GLLB-SC run on tetragonal BaHSe2Y [P4/mmm, tetragonal] finished: hole effective mass (harmonic mean over directions) = 0.511 mₑ
LDA+SOC run on fcc Ar (remark: doubtful) finished: hole effective mass (harmonic mean over directions) = 3.411 mₑ
r²SCAN run on Na4BaAs2 [R-3m], +2% biaxial strain in the (10-10) plane finished: hole effective mass (harmonic mean over directions) = 0.363 mₑ, energy relative to the unstrained structure = 3.736 meV atom⁻¹, ⟨σ_∥⟩ (tension positive) = 1.103 GPa
r²SCAN run on monoclinic Al3O8ScZn2 [Cm, monoclinic] (remark: doubtful) finished: hole effective mass (harmonic mean over directions) = 2.095 mₑ
MVS run on alpha-quartz O2Si, +4.5% [0001]/[11-20] shear strain finished: hole effective mass (harmonic mean over directions) = 2.574 mₑ
PBEsol run on monoclinic O6SrTa2 [C2/m, monoclinic] finished: hole effective mass (harmonic mean over directions) = 1.177 mₑ
r²SCAN+rVV10 run on monoclinic Bi2MgO4 [C2/m, monoclinic], in the unit cell of CdBi2O4 (remark: doubtful) finished: hole effective mass (harmonic mean over directions) = 1.008 mₑ
r²SCAN+D3(BJ) run on triclinic C6H8S4 [P1, triclinic], at 4 GPa (remark: doubtful) finished: hole effective mass (harmonic mean over directions) = 2.341 mₑ